| formula | symmetry | theory | optical dielectric constant (real part, 633 nm) | dielectric loss factor ε″ at 633 nm wavelength |
|---|---|---|---|---|
| Ba3Cu2Sb4 | #12 | r2SCAN+rVV10 | 0.52 | 13 |